r²SCAN+rVV10 predicts that the (11-20) surface of RuNi2Cu [R3m] (7.7 Å film) has a density of states within about 0.2 eV of the Fermi level of 0.899 states/eV per atom, a spin polarisation near the Fermi level of -28.13 % and a largest spin moment on one atom of 1.515 μB.
r²SCAN-L gives TaNiGa [I4mm] a density of states within about 0.2 eV of the Fermi level of 0.515 states/eV per atom and a mean Fermi velocity of 4.719 10⁵ m/s.
MVS gives the (1 1 0) surface of YbPb [P4/mmm] (5.0 Å film) (remark: doubtful) a density of states within about 0.2 eV of the Fermi level of 0.395 states/eV per atom.
HSE gives the (1 1 0) surface of Zr4NiZn3 [P4/mmm] (6.9 Å film) a density of states within about 0.2 eV of the Fermi level of 0.725 states/eV per atom.
vdW-DF-cx gives the (0001) surface of ScIr2Ga4 [R-3m] (20.7 Å film) a density of states within about 0.2 eV of the Fermi level of 0.501 states/eV per atom.
HSE predicts that the (11-20) surface of NiAl5 [P-3m1] (8.4 Å film) has a density of states within about 0.2 eV of the Fermi level of 0.332 states/eV per atom.
BLYP gives the (1 0 0) surface of TaIr [Pmma] (6.9 Å film) a density of states within about 0.2 eV of the Fermi level of 1.202 states/eV per atom.
rMS-RPBEl predicts that the (10-11) surface of PdCu2Sn4 [R-3m] (3.7 Å film) has a density of states within about 0.2 eV of the Fermi level of 0.391 states/eV per atom.
HSE gives the (1 1 0) surface of ScAg8Zn2 [C2/m] (4.0 Å film) a density of states within about 0.2 eV of the Fermi level of 0.396 states/eV per atom.
HSE12 gives the (110) surface of Sr2Ca [I4/mmm] (8.7 Å film) a density of states within about 0.2 eV of the Fermi level of 0.983 states/eV per atom.
r²SCAN+SOC gives the (1 1 0) surface of Sc2SiSe [Cmcm] (7.6 Å film) a density of states within about 0.2 eV of the Fermi level of 0.750 states/eV per atom.
DFT-LDA gives CaZn2GaAl [I-4m2] a density of states within about 0.2 eV of the Fermi level of 0.345 states/eV per atom.